Formula & Space group & Case & Method & Atomic volume [Å3/atom] \\
\hline
Cu$_{4}$Ni & I4/m, #87 & - & WC & 11.1 \\
AlGa3GeSb2Te & Cm & - & PBEsol & 27.6 \\
nickel carbide & R$\bar{3}$c, #167 & -1% isotropic strain within the (10$\bar{1}$0) plane & PET-OMAD-S (machine-learned potential) & 9.4 \\
YGaN2 & P-4m2 & - & LDA & 14.1 \\
Ag$_{2}$AuNi & R3m, #160 & - & EAM (force field) & 15.8 \\
ordered SnS$_{0.5}$Se$_{1.5}$ & C2, #5 & - & r²SCAN+D3(BJ)-ATM & 30.2 \\
Al$_{4}$GaN$_{2}$P$_{3}$ & I$\bar{4}$m2, #119 & +0.8% isotropic strain within the (001) plane & LDA & 15.5 \\
Ga$_{2}$Na$_{2}$OSe$_{3}$ & C2, #5 & -1% [010] uniaxial strain & PET-OMat-S (machine-learned potential) & 23.2 \\